- a vacancy of Ru in amorphous Ru50Zr50, mean over sites: RPBE on r2SCAN geometries (remark: not checked against measurements; a learned potential made the glass; sites were chosen for an easy hop of the host's atom) ΔE‡ for a neighboring Ru atom hopping into the vacancy 0.95 eV